Calculated properties

According to DD-r²SCAN + one-dimensional multiphonon theory with HSE06 coupling, a Si-on-Hf substitution next to a missing O atom (SiHf–VO) in ordered Hf₀.₅Zr₀.₅O₂ (space group Pc, No. 7) (on the O site with 2 Hf + 1 Zr neighbours at a mean 2.11 Å, net spin 0 μB at charge +2 and 1 μB at charge +1) (remark: one charge is never the lowest (negative U); from an extrapolated curve; near or past the s-wave limit, so it only shows fast capture; such values missed their lab check badly, and real capture can be far faster) has an electron capture cross-section σn at 300 K via direct multiphonon emission, defect charge q = +2 before capture of 7e-14 cm². At the r²SCAN level, an O atom (bonded to 1 In and 3 Zn; 2.99 Å from the defect) at an O vacancy holding one H (charge +1; as H on metal; the missing O was bonded to 3 In and 1 Zn; nearest metals Zn at 2.0 Å, In at 2.3 Å, In at 2.4 Å, In at 2.8 Å and In at 2.8 Å) in amorphous oxide with a metal composition of In:Ga:Zn = 5:1:6 (remark: not checked against measurements; a learned potential made the glass; without the cell's charged background, about 0.2 eV higher per unit of positive charge; with the core hole its sign may differ) shows an initial-state contribution to the O 1s binding energy shift from the average over O atoms in the defect-free film of -0.20 eV and an initial-state contribution to the O 1s binding energy shift, referenced to the same atom with no defect present of -0.05 eV. At the r²SCAN level, an O atom (bonded to 1 Ga and 2 Zn; 3.92 Å from the defect) at an O vacancy holding two H (charge 0; as two H on metals; the missing O was bonded to 3 In and 1 Ga; nearest metals Ga at 1.9 Å, In at 2.3 Å, In at 2.4 Å, In at 2.8 Å and Zn at 3.3 Å) in amorphous InGaZnO4 of low density (5.53 g/cm³) (remark: not checked against measurements; a learned potential made the glass; includes a lasting rearrangement of the glass; with the core hole its sign may differ) shows an initial-state contribution to the O 1s binding energy shift from the average over O atoms in the defect-free film of -0.25 eV and an initial-state contribution to the O 1s binding energy shift, referenced to the same atom with no defect present of -0.19 eV. According to DD-PBE0 on HSE06 geometries, a N-on-O substitution next to a missing O atom (NO–VO) in bixbyite Y₂O₃ (charge +2, spin 1/2, about C1 symmetry) has an integrated spin density summed over all N sites of 0.88 electrons, an integrated spin density summed over all O sites of 0.09 electrons and an integrated spin density summed over all Y sites of 0.04 electrons.